{"compound": "Na3CrO4", "space_group": "I-42m, tetragonal", "method": "GGA-PBEsol", "transverse speed of sound in a polycrystal [km/s]": 2.610, "elastic Debye temperature [K]": 356.4}
{"compound": "(100)-oriented Pt2CuGa surface", "space_group": "I4/mmm, tetragonal", "system": "9.9 Å film", "method": "HSE", "remark": "doubtful: it includes the strain energy of another functional's geometry", "surface energy [J/m²]": 1.76}